DFT results

a collision-limit estimate on PBE0-D3(BJ) run on gas-phase reaction GaH3(NCMe) → GaH3 + MeCN, NCMe: acetonitrile (remark: not checked against measurements) finished: log10 of an upper bound on the high-pressure rate constant in s⁻¹ (200 °C) = 9.8, log10 of an upper bound on the high-pressure rate constant in s⁻¹ (300 °C) = 10.9, log10 of an upper bound on the high-pressure rate constant in s⁻¹ (400 °C) = 11.7